Computed values

Compound	Symmetry	Case	Theory	Mean tensile surface stress (τ11 + τ22)/2 [N/m]
(10-1)-oriented Sc6SiS5 surface	C2/m	terminated by Sc6SiS5 over Sc6SiS5	r²SCAN	1.7
(001)-oriented InSbSe3 surface	Pnma	terminated by Se over Sb	r2SCAN+rVV10	0.3
(013)-oriented Ba3Al2Si2 surface	Immm	terminated by Ba over Al	r²SCAN	0.6
(100)-oriented VH2 surface	I4/mmm	terminated by half a layer of VH2 over VH2	r²SCAN	1.5
rock-salt LaS	Fm-3m	(110) surface, ending in LaS over LaS	r2SCAN+rVV10	1.1
(10-11)-oriented CaLa5In3 surface	P-62m	terminated by half a layer of LaIn over La	r²SCAN	0.7
(211)-oriented bcc Rb surface	-	terminated by Rb over Rb	r²SCAN	0.0
(100)-oriented Nb9MoO25 surface	C2	terminated by O over Nb, O (out of NbO), half a layer of O, Nb (out of NbO), O, O and O	r2SCAN+U	2.1